First-principles data

We ran r2SCAN+SOC on neutral Va_In (next to 4 In and 8 Ti) in Ti₄AgIn₃ (#139) (periodic cell with 32 atoms) and found that its density of states within about 0.4 eV of the Fermi level is 1.049 states/eV per atom.
When thortveitite-type Sc₂Ge₂O₇ (1 1 0) (#12) (d_slab = 15.4 Å) is calculated with HSEsol, the electron affinity is 2.61 eV.
We ran DFT-r2SCAN on RuCo₂Ni₂ (0 0 1) (#12) (d_slab = 10.6 Å) and found that its mean distance to the nearest neighbour is 2.444 Å, its distance between the film's outermost nuclei is 9.554 Å and its shortest distance between two atoms is 2.417 Å.
When neutral Hᵢ in Y₆BiP₂Te₃ (#2) (supercell size: 36 atoms, reference: pure elements) is calculated with PET-OMat-S (machine-learned potential), the formation energy is 0.21 eV.
We ran WC on CdZn₂O₃ (1 0 0) (#119) (d_slab = 9.9 Å) and found that its electron affinity is 4.59 eV.
When NbAsO₅ (1 0 0) (#85) (d_slab = 6.6 Å) is calculated with optB86b-vdW, the electron affinity is 5.26 eV.
We ran r2SCAN0 on Se substituting for Si (site 1 of 2) in two-layer pseudowollastonite (CaSiO3) (C2/c) (1 in 6) and found that its theoretical widest gap near the Fermi level is 4.907 eV and its theoretical gap between filled and empty levels is 4.907 eV.
When Cd₂Hg₃Se₂S₃ (#8) is calculated with mBEEF (remark: doubtful: so small a gap may close between the k-points), the theoretical band gap is 0.05 eV.
When Hf_Zr in ZrMnP (#62) (25% Hf-doped) is calculated with DFT-r2SCAN, the density of states within about 0.4 eV of the Fermi level is 0.402 states/eV per atom, the spin polarisation near the Fermi level is -7.44 %, the net spin moment of the cell is 8.672 μB and the largest spin moment on one atom is 2.616 μB.
We ran DFT (LDA) on TiRu₂Al (1 1 0) (#123) (d_slab = 6.4 Å) (remark: doubtful: it includes the strain energy of another functional's geometry) and found that its surface energy is 2.80 J/m2.
When a neutral Pd vacancy in FeCoPdNi (P4mm) (32-atom cell) is calculated with DFT-PBEsol, the mean outward shift of the defect site's first shell of neighbours is -0.059 Å and the largest shift of a host atom is 0.158 Å.
When BaMnAs2O8 (C2/m) is calculated with DFT-HSE06 (remark: not the ground state), the largest spin moment on one atom is 2.922 μB.